DFT results

* tetragonal intermetallic La₃Zn₂(101) slab in No. 139, t_film = 7.3 Å: LDA DOS near E_F (about ±0.2 eV) 1.093 states/eV per atom